We ran r²SCAN on intermetallic Pd₆Cu₅Au (space group #65) and found that its 4d orbital population per Pd atom (occupied states) is 9.5, its band center ε_4d − E_F of occupied Pd states is -2.29 eV, its 3d orbital population per Cu atom (occupied states) is 9.8, its band center ε_3d − E_F of occupied Cu states is -1.90 eV, its 5d orbital population per Au atom (occupied states) is 9.7 and its band center ε_5d − E_F of occupied Au states is -4.12 eV.

We ran r²SCAN on CaRh2In3 (space group Cmcm) and found that its DOS(E_F) is 0.49 per eV per atom.

We ran r2SCAN+rVV10 on CaY2Se4 (space group P2/m) and found that its calculated smallest direct band-gap energy E_g,dir is 1.47 eV.

We ran r2SCAN+rVV10 on the mercury tin chloride Hg₂SnCl₂ (space group #166) and found that its cell volume per atom is 31.7 Å³/atom.

We ran r2SCAN+rVV10 on the potassium lanthanum silver sulfide KLa₂AgS₄ (space group #63) and found that its energy above the ground-state hull is 19 meV atom⁻¹, its cohesive energy (E_coh) is 5.02 eV per atom and its density is 4.32 g cm⁻³.

We ran r²SCAN on intermetallic Mg₂RuPt₉ (space group #123) and found that its DOS at E_F with SOC is 0.77 per eV per atom and its atomisation energy per atom including spin-orbit effects is 5.05 eV per atom.

When Ba3Ag9Au2 (space group Immm) is calculated with r²SCAN, the Re(ε) at 633 nm is -7.9 and the imaginary part of the dielectric function at 633 nm is 13.

We ran r²SCAN on ZrRhAl (space group P-62m) and found that its principal component of the electric field gradient at the zirconium site is 3.03 ×10²¹ V/m², its quadrupole asymmetry parameter for zirconium is 0.26, its absolute value of the nuclear quadrupole coupling constant of zirconium is 12.9 MHz, its highest-frequency Zr NQR line is 3.82 MHz, its principal component of the electric field gradient at the aluminum site is 0.64 ×10²¹ V/m² and its quadrupole asymmetry parameter for aluminum is 0.53.

We ran r²SCAN on Ag2SnAsS4 (space group P1) and found that its lightness (L*) is 67, its a* coordinate in CIELAB color space is -1, its CIELAB yellow-blue coordinate b* is -1 and its colour coordinate C* (CIELAB) is 2.

We ran r²SCAN on Y₆PSe₂S₃ (space group #12) and found that its average atomic basin volume of yttrium from Bader analysis is 15.5 Å3, its average atomic basin volume of phosphorus from Bader analysis is 30.4 Å3, its average atomic basin volume of selenium from Bader analysis is 31.0 Å3 and its average atomic basin volume of sulfur from Bader analysis is 27.5 Å3.

When intermetallic Mg₃TiIr₂ (space group #227) is calculated with r²SCAN (remark: metallic, and in good metals electrons carry most of the heat), the bulk-to-shear modulus ratio is 1.94, the longitudinal wave speed c_L is 4.88 km s⁻¹, the transverse sound velocity is 2.70 km s⁻¹, the average sound velocity is 3.01 km s⁻¹, the θ_D is 345 K and the lower limit of lattice thermal conductivity is 0.85 W m⁻¹ K⁻¹.

We ran HSE06 on the iron indium iodide Fe₂InI₈ (space group #8) and found that its calculated smallest direct band-gap energy E_g,dir is 1.46 eV and its calculated E_g (with SOC) is 1.30 eV.

We ran r²SCAN on YNiRhSi2 (space group I-4m2) and found that its mean Bader effective charge Q_B of Y is 1.74 e, its mean Bader effective charge Q_B of Ni is -0.38 e, its mean Bader effective charge Q_B of Rh is -1.28 e and its mean Bader effective charge Q_B of Si is -0.04 e.

We ran r²SCAN on the calcium aluminum phosphide Ca₃Al₂P₄ (space group #15) and found that its C11 is 120 GPa, its C12 is 31.5 GPa, its C13 is 38.9 GPa, its C22 is 146 GPa, its C23 is 34.1 GPa and its C33 is 95.2 GPa.

We ran r²SCAN on intermetallic Mg₄Pd₂AgAu (space group #166) and found that its average atomic basin volume of magnesium from Bader analysis is 5.7 Å3, its average atomic basin volume of palladium from Bader analysis is 27.1 Å3, its average atomic basin volume of silver from Bader analysis is 26.1 Å3 and its average atomic basin volume of gold from Bader analysis is 30.2 Å3.

We ran r²SCAN on the calcium europium aluminum germanide CaEu₂Al₂Ge₄ (space group #12) and found that its cell volume per atom is 22.7 Å³/atom.

When intermetallic Y₂Cu₃Ga₅ (space group #72) is calculated with r²SCAN, the lightness (L*) is 76, the a* coordinate in CIELAB color space is -3, the CIELAB yellow-blue coordinate b* is 0.00 and the colour coordinate C* (CIELAB) is 3.

When VGa12Al6 (space group R-3) is calculated with r²SCAN, the reflectance at a wavelength of 450 nm is 74 %, the reflectance at a wavelength of 550 nm is 73 %, the reflectance at a wavelength of 633 nm is 72 % and the reflectance at a wavelength of 650 nm is 73 %.

We ran r²SCAN on the sodium lithium rhodium oxide Na₂LiRhO₄ (space group #10) and found that its net magnetic moment μ is 0.00 μ_B/atom.

When KDy(C₂O₄)(SO₄)·H₂O (space group #14) is calculated with r2SCAN+rVV10, the n-type DOS effective mass is 4.4 m_e, the N_c at 300 K is 2.3e+20 cm⁻³, the spacing of the two lowest CBs is 0.00 eV, the hole mass is 19 m_e, the DOS effective mass m*_DOS (holes) is 14 m_e and the effective DOS N_v (T = 300 K) is 1.3e+21 cm⁻³.

We ran r²SCAN on La2InAl3 (space group Fmmm) and found that its La 5d projected DOS at the Fermi level (states/eV per La atom) is 0.91, its La 4f projected DOS at the Fermi level (states/eV per La atom) is 0.055, its In 5s projected DOS at the Fermi level (states/eV per In atom) is 0.012, its In 5p projected DOS at the Fermi level (states/eV per In atom) is 0.21 and its Al 3p projected DOS at the Fermi level (states/eV per Al atom) is 0.24.

We ran r2SCAN+U on Ag₂NiGaF₇ weberite and found that its 4p orbital population per Ga atom (occupied states) is 0.5, its normalized first moment of the occupied Ga 4p projected density of states about the VBM is -5.59 eV, its 2p orbital population per F atom (occupied states) is 5.6 and its normalized first moment of the occupied F 2p projected density of states about the VBM is -4.22 eV.

We ran r²SCAN on intermetallic Ba₅Pt₂In (space group #140) and found that its closest Pt–Pt contact distance is 2.94 Å, its minimum Ba–Pt interatomic distance is 3.32 Å and its minimum Ba–In interatomic distance is 3.72 Å.

We ran r2SCAN+rVV10 on the platinum iridium telluride PtIrTe₃ (space group #166) and found that its mean Bader effective charge Q_B of Pt is -0.38 e, its mean Bader effective charge Q_B of Ir is -0.42 e and its mean Bader effective charge Q_B of Te is 0.27 e.